First-principles data

## CsCl-type SmCd in No. 221
DFT-r2SCAN results
non-4f contribution to the total magnetic moment: 0.49 μB per formula unit
magnetization excluding 4f moments: 0.11 T
percentage spin polarisation at EF without 4f moments: 33